Relaxed structures from a DFT study of N on O's site next to a vacancy of O in SnO (P4/nmm)

They can include metastable forms, forms that only their symmetry keeps from distorting, and reference structures, such as a clean host or a free molecule. Many lattices were held, and may come from another functional. Learned potentials proposed many of the starting structures, and made any amorphous part.

A supercell with the defect (1 N, 34 O and 36 Sn atoms, charge +1), relaxed in r2SCAN:
71
Lattice="-3.8079 3.8079 -9.8774 11.4238 0 0 -3.8079 -11.4238 0" pbc="T T T"
O 2.719 -6.535 -9.862
O -2.61 -4.607 -9.864
O -2.695 -1.132 -9.857
O 4.813 -0.997 -9.854
O 4.789 2.781 -9.856
O -4.657 -6.54 -9.823
O 2.86 -2.884 -9.775
O 2.84 0.88 -9.794
O -2.889 3.028 -9.848
O -4.737 -2.916 -9.736
Sn -2.835 0.998 -8.754
Sn -2.78 -6.696 -8.741
Sn 0.884 -6.662 -8.743
Sn 4.73 -6.554 -8.717
Sn 4.75 -2.861 -8.677
Sn 1.026 -2.779 -8.652
Sn 0.875 0.861 -8.732
Sn 4.787 0.891 -8.718
Sn -2.938 -2.869 -8.609
Sn -4.78 -8.555 -6.101
Sn -0.941 -8.571 -6.101
Sn 2.863 -8.542 -6.122
Sn -0.946 -4.764 -6.064
Sn 2.814 -4.735 -6.107
Sn 6.708 -4.731 -6.056
Sn 6.695 -0.993 -6.067
Sn -0.958 -0.928 -6.068
Sn 2.833 -0.928 -6.07
O -2.87 -8.576 -4.984
O 0.993 -8.579 -4.961
O 2.85 -6.629 -4.974
O 6.661 -6.634 -4.952
O 4.754 -4.716 -5.002
O 4.768 -0.973 -4.95
O 6.676 0.934 -5.011
O 4.732 -8.542 -4.929
O -0.954 -6.703 -4.932
O -2.828 -4.762 -4.868
O 0.941 -4.749 -4.897
O 6.684 -2.866 -4.859
O -0.941 -2.83 -4.931
O 2.82 -2.827 -4.95
O 8.567 -0.957 -4.893
O 0.949 -0.896 -4.91
O -0.995 0.988 -4.913
O 2.879 0.965 -4.909
Sn -2.853 -6.685 -3.779
Sn 0.964 -6.669 -3.779
Sn 4.743 -6.623 -3.814
Sn 4.737 -2.867 -3.798
Sn 0.94 -2.835 -3.773
Sn 0.938 0.994 -3.777
Sn 4.794 0.958 -3.821
Sn 8.542 0.971 -3.797
Sn -2.817 -2.855 -3.725
Sn 2.865 -8.738 -1.299
Sn 2.864 -4.571 -1.28
Sn 6.611 -8.509 -1.158
Sn 6.657 -1.099 -1.169
Sn 2.853 -0.825 -1.169
Sn -0.918 -8.525 -1.142
Sn -0.917 -4.815 -1.129
Sn 6.543 -4.793 -1.129
Sn 10.462 -0.913 -1.145
O 2.881 -10.552 -0.17
O 2.722 -2.743 -0.152
O -2.862 -8.557 -0.094
O -0.836 -2.902 -0.062
O 4.53 -8.376 -0.009
N 4.585 -4.851 -0.029
O 4.751 -0.981 -0.024

A supercell with the defect (1 N, 34 O and 36 Sn atoms, charge +1), relaxed in HSE06:
71
Lattice="-3.8079 3.8079 -9.8774 11.4238 0 0 -3.8079 -11.4238 0" pbc="T T T"
O 2.717 -6.533 -9.861
O -2.599 -4.595 -9.864
O -2.687 -1.144 -9.856
O 4.792 2.78 -9.857
O -4.652 -6.535 -9.825
O 2.862 -2.878 -9.776
O 4.821 -0.991 -9.848
O 2.84 0.883 -9.791
O -2.885 3.033 -9.846
O -4.74 -2.919 -9.739
Sn -2.83 0.999 -8.76
Sn -2.782 -6.696 -8.747
Sn 0.888 -6.664 -8.748
Sn 4.732 -6.554 -8.722
Sn 4.752 -2.855 -8.683
Sn 1.037 -2.776 -8.656
Sn 0.88 0.86 -8.735
Sn 4.786 0.893 -8.721
Sn -2.946 -2.87 -8.616
Sn -4.78 -8.555 -6.093
Sn -0.944 -8.572 -6.094
Sn 2.864 -8.544 -6.11
Sn -0.944 -4.764 -6.064
Sn 2.816 -4.738 -6.097
Sn 6.701 -4.735 -6.051
Sn 6.689 -0.99 -6.061
Sn -0.957 -0.933 -6.068
Sn 2.832 -0.927 -6.06
O -2.873 -8.577 -4.982
O 0.991 -8.581 -4.963
O 2.851 -6.633 -4.969
O 4.751 -4.718 -4.997
O 2.821 -2.828 -4.951
O 6.676 0.934 -5.005
O 4.734 -8.545 -4.927
O -0.955 -6.703 -4.937
O 6.661 -6.633 -4.95
O -2.829 -4.761 -4.88
O 0.942 -4.752 -4.9
O 6.68 -2.868 -4.864
O -0.938 -2.833 -4.935
O 4.765 -0.972 -4.948
O 8.566 -0.961 -4.902
O 0.949 -0.898 -4.912
O -0.994 0.983 -4.921
O 2.877 0.965 -4.908
Sn -2.852 -6.681 -3.79
Sn 0.962 -6.671 -3.785
Sn 4.742 -6.627 -3.816
Sn 4.738 -2.867 -3.808
Sn 0.939 -2.839 -3.783
Sn 0.936 0.991 -3.787
Sn 4.791 0.959 -3.825
Sn 8.546 0.964 -3.808
Sn -2.819 -2.859 -3.741
Sn 2.869 -8.736 -1.285
Sn 2.868 -4.572 -1.268
Sn 6.614 -8.509 -1.151
Sn 6.657 -1.095 -1.16
Sn 2.854 -0.826 -1.163
Sn -0.924 -8.525 -1.138
Sn -0.917 -4.808 -1.121
Sn 6.535 -4.785 -1.122
Sn 10.466 -0.913 -1.136
O 2.883 -10.549 -0.167
O 2.719 -2.745 -0.154
O -2.865 -8.559 -0.093
O -0.825 -2.901 -0.058
O 4.528 -8.367 -0.004
N 4.588 -4.847 -0.024
O 4.75 -0.979 -0.024

A supercell with the defect (1 N, 34 O and 36 Sn atoms, charge +1), relaxed in PBEsol:
71
Lattice="-3.8079 3.8079 -9.8774 11.4238 0 0 -3.8079 -11.4238 0" pbc="T T T"
O 2.725 -6.54 -9.859
O -2.608 -4.6 -9.861
O -2.694 -1.127 -9.861
O 4.806 -1 -9.852
O 4.781 2.784 -9.863
O -4.656 -6.534 -9.822
O 2.857 -2.885 -9.778
O 2.833 0.877 -9.789
O -2.88 3.022 -9.847
O -4.736 -2.91 -9.728
Sn -2.831 0.993 -8.754
Sn -2.773 -6.688 -8.734
Sn 0.878 -6.66 -8.741
Sn 4.733 -6.553 -8.713
Sn 4.747 -2.867 -8.667
Sn 0.864 0.856 -8.728
Sn 4.789 0.894 -8.712
Sn -2.932 -2.862 -8.596
Sn 1.021 -2.78 -8.649
Sn -4.781 -8.561 -6.11
Sn -0.943 -8.57 -6.106
Sn 2.864 -8.536 -6.126
Sn -0.953 -4.767 -6.067
Sn 2.814 -4.738 -6.115
Sn 6.715 -4.725 -6.062
Sn 6.688 -0.998 -6.074
Sn -0.955 -0.927 -6.08
Sn 2.835 -0.927 -6.077
O -2.873 -8.582 -4.982
O 0.992 -8.572 -4.958
O -4.76 -6.633 -4.961
O 2.852 -6.627 -4.963
O 4.758 -4.717 -5.006
O 2.82 -2.833 -4.954
O 6.67 0.936 -5.017
O 4.735 -8.544 -4.922
O -0.964 -6.704 -4.926
O -2.83 -4.757 -4.855
O 0.938 -4.752 -4.898
O 6.681 -2.865 -4.851
O -0.942 -2.827 -4.934
O 4.765 -0.975 -4.941
O 8.563 -0.957 -4.902
O 0.954 -0.897 -4.91
O -0.997 0.981 -4.911
O 2.88 0.969 -4.907
Sn -2.86 -6.689 -3.768
Sn 0.96 -6.667 -3.765
Sn 4.749 -6.619 -3.805
Sn 4.733 -2.873 -3.786
Sn 0.94 -2.835 -3.767
Sn 0.938 0.992 -3.766
Sn 4.795 0.961 -3.812
Sn 8.538 0.966 -3.792
Sn -2.816 -2.847 -3.713
Sn 2.863 -8.732 -1.312
Sn 2.868 -4.579 -1.297
Sn 6.609 -8.512 -1.168
Sn 6.651 -1.105 -1.176
Sn 10.464 -0.909 -1.153
Sn 2.857 -0.82 -1.176
Sn -0.908 -8.518 -1.148
Sn -0.917 -4.82 -1.133
Sn 6.548 -4.793 -1.133
O 2.873 -10.551 -0.181
O 2.73 -2.747 -0.161
O -2.86 -8.554 -0.1
O -0.844 -2.9 -0.062
O 4.532 -8.383 -0.011
N 4.583 -4.859 -0.034
O 4.75 -0.984 -0.015

A supercell with the defect (1 N, 34 O and 36 Sn atoms, charge +1), relaxed in RPBE:
71
Lattice="-3.8079 3.8079 -9.8774 11.4238 0 0 -3.8079 -11.4238 0" pbc="T T T"
O -2.57 -4.563 -9.868
O 0.941 2.818 -9.865
O 4.763 2.763 -9.873
O -4.625 -6.51 -9.794
O 2.695 -6.545 -9.836
O 0.703 -4.552 -9.84
O 2.864 -2.88 -9.785
O -2.686 -1.151 -9.838
O 4.821 -0.994 -9.838
O 2.818 0.856 -9.754
O -2.864 3.05 -9.847
O -4.743 -2.933 -9.724
Sn -2.738 -6.669 -8.717
Sn 0.844 -6.662 -8.719
Sn 4.736 -6.546 -8.677
Sn 0.834 0.838 -8.708
Sn 4.791 0.893 -8.675
Sn -2.815 0.991 -8.739
Sn -2.934 -2.874 -8.55
Sn 4.747 -2.876 -8.644
Sn 1.032 -2.766 -8.606
Sn 2.873 -8.518 -6.164
Sn -4.789 -8.56 -6.139
Sn -0.957 -8.593 -6.147
Sn 2.792 -4.753 -6.138
Sn -0.94 -4.747 -6.089
Sn 6.717 -4.721 -6.09
Sn 6.678 -1.012 -6.093
Sn -0.97 -0.932 -6.107
Sn 2.844 -0.911 -6.098
O 6.68 0.948 -5.056
O -2.888 -8.597 -4.984
O 0.989 -8.573 -5
O -0.974 -6.715 -4.967
O -4.745 -6.62 -4.967
O 4.743 -4.726 -5.037
O 2.814 -2.831 -4.98
O 4.741 -8.526 -4.916
O 2.842 -6.631 -4.938
O 0.929 -4.755 -4.866
O -2.812 -4.745 -4.857
O -0.93 -2.812 -4.912
O 4.772 -0.972 -4.915
O 8.543 -0.977 -4.898
O 0.955 -0.881 -4.929
O -1.019 0.97 -4.921
O 2.886 0.973 -4.874
O 6.669 -2.887 -4.83
Sn -2.853 -6.689 -3.758
Sn 4.756 -6.606 -3.78
Sn 4.718 -2.888 -3.765
Sn 4.811 0.979 -3.792
Sn 8.524 0.964 -3.778
Sn 0.939 -6.687 -3.746
Sn -2.818 -2.854 -3.675
Sn 0.949 -2.817 -3.741
Sn 0.924 0.987 -3.74
Sn 2.883 -8.677 -1.342
Sn 2.852 -4.629 -1.327
Sn -0.906 -8.524 -1.176
Sn 6.594 -8.522 -1.182
Sn 6.539 -4.791 -1.151
Sn 6.64 -1.127 -1.197
Sn 10.463 -0.903 -1.172
Sn 2.867 -0.803 -1.194
Sn -0.911 -4.825 -1.145
O 2.875 -10.542 -0.239
O 2.718 -2.758 -0.209
O -2.874 -8.577 -0.124
O -0.82 -2.89 -0.066
N 4.561 -4.88 -0.045
